First-principles data

Compound; Case; Theory; Remark; Result
cleavage of the Ge–O bond by HF in water for the Ge(OH)F2-OSiH3 cluster model of oxidized SiGe; 1 M etchant, 3 more waters treated explicitly, associative channel; ωB97M-V/SMD//B3LYP-D4; this method missed its lab check; "E_el(TS4, Ge–O cleavage) − E_el(separated reactants) -57.8 kJ/mol; ΔE_elec of the product complex vs. separated reactants -73.9 kJ/mol"
H3PO4-mediated Si–N bond breaking with H3O⁺ participation in the Si(NH2)F2-N(SiH3)2 cluster model of SiN_x in aqueous media; microsolvated by 3 additional H2O, c(preassociated etchant) = 1 mol/L, associative path; ωB97M-V/SMD//B3LYP-D4; this method missed its lab check; "relative electronic energy of the H-transfer transition state TS4 (separated reactants as zero) -140.0 kJ/mol; IM4 adduct electronic energy relative to the sum of the isolated reactant energies -141.1 kJ/mol; electronic energy of TS5 (Si–N bond cleavage) relative to the separated reactants -104.6 kJ/mol; ΔE_elec of the product complex vs. separated reactants -139.2 kJ/mol"